DFT results

DFT (r2SCAN) run on MnRhP (space group P-62m), (20-21) surface finished: surface formation energy = 1.41 J/m^2
r2SCAN+rVV10 run on HgIn2SnSe2S4 (space group I4_1/amd), (001) slab finished: surface formation energy = 0.33 J/m^2
DFT (r2SCAN) run on D023-ZrGa3, (116) slab finished: surface formation energy = 1.22 J/m^2
DFT (r2SCAN) run on Cr2VMo2O12 (space group Pbcn), (011) surface finished: surface formation energy = 0.59 J/m^2
DFT (r2SCAN) run on BeAlF5 (space group Pnma), (201) slab finished: surface formation energy = 0.81 J/m^2
DFT (r2SCAN) run on MnZrN2 (space group Pnma), (101) slab finished: surface formation energy = 1.59 J/m^2
DFT (r2SCAN) run on Sc2Hf3MoN6 (space group C2/m), (131) slab finished: surface formation energy = 1.56 J/m^2
DFT (r2SCAN) run on LaOF (space group Pnma), (201) slab finished: surface formation energy = 0.86 J/m^2
DFT (r2SCAN) run on Mg12Zn3InSe16 (space group R3m), (12-32) surface (remark: perhaps lowered by a distortion) finished: surface formation energy = 0.62 J/m^2
DFT-PBEsol run on Pt2ZrAl (space group P6_3/mmc), (10-10) slab finished: surface formation energy = 2.14 J/m^2
DFT (r2SCAN) run on LiIrPd3CdZn2 (space group Cmme), (010) slab finished: surface formation energy = 1.36 J/m^2
DFT (r2SCAN) run on Tl9GaTi3O12 (space group P2_1), (012) slab finished: surface formation energy = 0.17 J/m^2
DFT (r2SCAN) run on PaTaC2 (space group R-3m), (10-14) slab finished: surface formation energy = 1.67 J/m^2
DFT (r2SCAN) run on NaCaBiWO6 (space group R3), (01-12) slab (remark: perhaps lowered by a distortion) finished: surface formation energy = 0.71 J/m^2
r2SCAN+rVV10 run on FeSb8(BF4)7F36 (space group Cm), (001) slab finished: surface formation energy = 0.12 J/m^2
r2SCAN+rVV10 run on Al14Sb17 (space group R3m), (20-25) surface finished: surface formation energy = 0.81 J/m^2
DFT (r2SCAN) run on Ti4Mo3Co (space group R-3m), (11-20) surface finished: surface formation energy = 2.30 J/m^2
DFT (r2SCAN) run on ZnAl2Se4 (space group Fd-3m), (310) slab finished: surface formation energy = 0.52 J/m^2
r2SCAN+rVV10 run on 4H-InN (space group P63mc), (10-10) surface finished: surface formation energy = 1.80 J/m^2
DFT (r2SCAN) run on ordered AlSb0.5As0.5 (space group Pmn2_1), (120) slab finished: surface formation energy = 0.62 J/m^2
DFT (r2SCAN) run on Cs2PbTe2 (space group P-1), (01-1) slab finished: surface formation energy = 0.10 J/m^2
DFT (r2SCAN) run on ScMoGaGe3 (space group C2), (11-2) surface finished: surface formation energy = 1.19 J/m^2
DFT (r2SCAN) run on ScNi4Ge2 (space group P42/mnm), (111) surface, no spin finished: surface formation energy = 1.81 J/m^2
r2SCAN+rVV10 run on Ga2SeS2 (space group Cmc2_1), (010) slab finished: surface formation energy = 0.14 J/m^2